{"compound": "NaCu3ZrTeSeS2", "space_group": "Cm, no. 8", "method": "r2SCAN", "bulk elastic modulus [GPa]": 41}
{"compound": "Ni3In", "space_group": "P63/mmc, no. 194", "system": "Si_Ni defect, 1 in 18", "method": "r2SCAN", "remark": "doubtful", "net spin magnetization integrated over the cell [Bohr magnetons]": 0.000}
{"compound": "Mo2NiAl9", "space_group": "P1, no. 1", "system": "V_Al (q = 0) defect (site 1 of 5), 36-atom cell, from the pure elements", "method": "HSE06", "remark": "doubtful: it includes the strain energy of another functional's geometry", "ΔE_f [eV]": 1.38}
{"compound": "Y2PtTe", "space_group": "R3m", "system": "(11-20) surface, 12.4 Å film", "method": "PBEsol", "surface formation energy [J/m2]": 1.10}
{"compound": "Hf2SSe3", "system": "sheet", "method": "HSE06", "calculated largest spacing between adjacent energy levels near the Fermi level [eV]": 1.495, "calculated E_gap (HOMO-LUMO) [eV]": 1.495}
{"compound": "HfRhPdSn(110) surface", "space_group": "F-43m, no. 216", "system": "6.9 Å film", "method": "r2SCAN+SOC", "remark": "doubtful: it includes the strain energy of another functional's geometry", "surface formation energy [J/m2]": 1.35}
{"compound": "PtSTe", "space_group": "C2/m, no. 12", "system": "O_i (q = 0) defect, 36-atom cell", "method": "HSE06+D3(BJ)", "near-Fermi-level density of states (DOS, window half-width ≈ 0.4 eV) [states/eV per atom]": 0.121}
{"compound": "KPdH(100) surface", "space_group": "Cmcm, no. 63", "system": "8.2 Å film", "method": "r2SCAN", "valence band maximum below the vacuum level [eV]": 3.13}
{"compound": "RuIr2Co2", "system": "(0001) surface slab, about 10 Å thick (on the ordered crystal's own axes), with Ag for the outermost Ir", "method": "BEEF-vdW", "net spin moment [Bohr magnetons per atom]": 0.58}
{"compound": "Ca6Pd5Ag", "space_group": "Cmmm", "system": "(010) surface, 7.4 Å film", "method": "PBEsol", "surface formation energy [J/m2]": 0.84}
{"compound": "Sc5As4Se", "space_group": "I4/m, no. 87", "system": "V_Sc (q = 0) defect (next to 5 As and 1 Se), 30-atom cell, from the pure elements", "method": "PET-OMAD-S (machine-learned potential)", "ΔE_f [eV]": 4.10}
{"compound": "LaAu5Ga2Sn", "space_group": "P4/mmm, no. 123", "system": "V_Au (q = 0) defect (8-fold site), 36-atom cell, from the pure elements", "method": "HSE06", "remark": "doubtful: it includes the strain energy of another functional's geometry", "ΔE_f [eV]": 0.72}